ZnInGaO4 [R3m], Nb replacing Ga, ordered approximant, net defect charge +2 e by HSE (remark: its small supercell probably lowers the symmetry) → distance from Nb to O (the 3 nearest O) 1.88 Å, stretching force constant between Nb and O (the 3 nearest O) 18.9 eV/Å², distance from Nb to O (the 4th to 5th nearest O) 1.97 Å, stretching force constant between Nb and O (the 4th to 5th nearest O) 8.2 eV/Å²
cubic In2O3, Nb replacing In, In position of site symmetry C2, defect charge +2 by r²SCAN → distance from Nb to O (the 2 nearest O) 1.95 Å, stretching force constant between Nb and O (the 2 nearest O) 10.2 eV/Å², distance from Nb to O (the 3rd to 4th nearest O) 1.96 Å, stretching force constant between Nb and O (the 3rd to 4th nearest O) 9.4 eV/Å², distance from Nb to O (the 5th to 6th nearest O) 2.16 Å, stretching force constant between Nb and O (the 5th to 6th nearest O) 1.9 eV/Å²